Simulation summary

When Cu replacing Zn (CuZn) in Ra₂ZnTeO₆ [Fm3̄m] (1/4 substitution) is calculated with PBEsol, the substitution energy E_sub is 2.36 eV. When Te replacing Se (TeSe) (site 2 of 2) in SeS [P2₁2₁2₁] (1/16 substitution) is calculated with vdW-DF2 (remark: doubtful: it includes the strain energy of another functional's geometry), the substitution energy E_sub is 0.01 eV. When Mn replacing Ti (MnTi) (3-fold site) in tungsten titanium carbide WTiC₂ [P31m] (1/9 substitution) is calculated with BEEF-vdW (remark: doubtful: it includes the strain energy of another functional's geometry), the substitution energy E_sub is 0.97 eV. When Si replacing Ge (SiGe) in MgAg₂GeS₄ [Pmn2₁] (1/4 substitution) is calculated with PET-OMat-S (machine-learned potential), the substitution energy E_sub is -0.93 eV. When In replacing Ge (InGe) (site 3 of 3) in strontium platinum zinc germanide Sr₂Pt₃ZnGe₄ [C222] (1/12 substitution) is calculated with optB88-vdW (remark: doubtful: it includes the strain energy of another functional's geometry), the substitution energy E_sub is 0.06 eV. We ran PBEsol on Mo replacing Ta (MoTa) in ScTaRuIr intermetallic [F4̄3m] (1/8 substitution) and found that its substitution energy E_sub is 1.35 eV. We ran MS-PBEl on Cl replacing F (ClF) (site 2 of 6) in Ag₃SbF₁₂ [P1̄] (1/24 substitution) (remark: doubtful: it includes the strain energy of another functional's geometry) and found that its substitution energy E_sub is 1.07 eV. When O replacing N (ON) (next to 4 Ga) in ordered Ga₀.₈Al₀.₂N [Imm2] (1/25 substitution) is calculated with HSE06 (remark: doubtful: it includes the strain energy of another functional's geometry), the substitution energy E_sub is -0.35 eV.